- Ag2GeSe2S in Cmc21: r2SCAN+rVV10 bulk modulus 52 GPa
- tetragonal Mg₂Ag₆Al in P4₂/mnm: r²SCAN bulk modulus 91 GPa
- monoclinic CuSn(PO₄)₂ in P2₁/m: r²SCAN bulk modulus 37 GPa
- monoclinic La₄Sb₂PN₂ in C2/m: r2SCAN+rVV10 bulk modulus 41 GPa
- rhombohedral Ti₂S₃ in R3̄: r²SCAN bulk modulus 85 GPa
- tetragonal K₃Mn₂Cl₇ in I4/mmm: r2SCAN+U+rVV10 bulk modulus 29 GPa
- orthorhombic Ba₂FeS₃ in Pnma: r2SCAN+rVV10 bulk modulus 50 GPa
- hexagonal HfZrNi₄Ga₂ in P6̄m2: r²SCAN bulk modulus 170 GPa
- Sr3CoIrO6 in C2/c: r2SCAN+U bulk modulus 118 GPa
- monoclinic Cs₆AlSb₃ in P2₁/m: r2SCAN+rVV10 bulk modulus 15 GPa
- Ca5Au4Zn in P4/mmm: r²SCAN bulk modulus 51 GPa
- Y2Fe2O7 in Fd-3m: r2SCAN+U bulk modulus 187 GPa
- orthorhombic Zr₂Cu₂Al in Cmmm: r²SCAN bulk modulus 120 GPa
- SrCuAs2 in Cmcm: r²SCAN bulk modulus 69 GPa
- hexagonal Hf₂PtAl₃ in P6₃/mmc: r²SCAN bulk modulus 154 GPa
- trigonal CaRhF₆ in P312: r²SCAN bulk modulus 47 GPa